* WAl12 (Im-3, no. 204), Ti_Al center, with 8.33% titanium: r2SCAN-L density of states N(E) averaged over approximately EF ± 0.4 eV 0.487 states/eV per atom
* Pb3CdSSe3(010) surface (Cm, no. 8), film thickness 8.4 Å: DFT-LDA valence band maximum below the vacuum level 5.01 eV
* Sc2FeCo3(10-10) surface (P6_3/mmc, no. 194), film thickness 4.2 Å: HSE computed energy gap 0.00 eV
* SrCa7N4H4 (R3m): GGA-PBEsol (remark: doubtful) mh* (harmonic average over directions) 3.020 mₑ
* Y3Al2 (P4/mbm, no. 127), V_Al^{×} center, 30-atom host supercell, Y-rich regime: HSE (remark: doubtful: it includes the strain energy of another functional's geometry) E_form 0.76 eV
* LuAgTe2(100) surface (P-42_1m, no. 113), film thickness 6.9 Å: r2SCAN+SOC computed energy gap 1.78 eV
* yttrium hexaboride (Pm-3m, no. 221), N_B center, substituted fraction x = 1/48: GGA-PBEsol density of states N(E) averaged over approximately EF ± 0.4 eV 0.139 states/eV per atom
* ZnAl5S8 (F-43m, no. 216): HSE03 (remark: doubtful) density of states N(E) averaged over approximately EF ± 0.4 eV 0.148 states/eV per atom